Computed values

Crystal & System & Theory & Remark & Result \\
\hline
gaseous Ir(dmae)2⁻ & anion of: bis(2-dimethylaminoethoxo)iridium & ωB97M-V//ωB97X-D3(BJ) & more diffuse functions might bind the anion more; the ion is at best metastable & ground state multiplicity M 1 \\
gaseous Mo(NH2)5 & - & ωB97M-V//PBE0-D3(BJ) & - & electronic ground-state spin multiplicity 2 \\
gaseous Al(SiH3)2⁺ & cation of: bis(silyl)aluminium & ωB97M-V//ωB97X-D3(BJ) & - & ground state multiplicity M 1 \\
gaseous W(NH3)⁺ & cation of: amminetungsten & ωB97M-V//ωB97X-D3(BJ) & - & ground state multiplicity M 6 \\